Q: What does HSE03 give for ZrHfNbN3 (P3m1)?
A: The calculated VBM–CBM gap is 0.0 eV.

Task: estimate the optB88-vdW result for BaAgGe₃ (Fmm2).
Answer: calculated VBM–CBM gap 0.0 eV